First-principles data

crystal, space group, system, method, "calculated direct gap Eg,dir [eV]"
C₄H₁₂F₄O₂S₂Sn₂, "P1̄, no. 2", at 4.5 GPa, mTASK, 5.766